{"formula": "gas-phase dissociative electron attachment e⁻ + SiF2(OiPr) → SiF(OiPr)⁻ + F", "xc": "r2SCAN-D4//ωB97X-D3(BJ)", "remark": "not checked against measurements", "thermodynamic threshold energy at 0 K [eV]": 4.57}
{"formula": "dissociative attachment process e + InCl2(OSiH3) → Cl⁻ + InCl(OSiH3) in the gas phase", "xc": "ωB97M-V//ωB97X-D3(BJ)", "remark": "not checked against measurements", "thermodynamic threshold energy at 0 K [eV]": 0.12}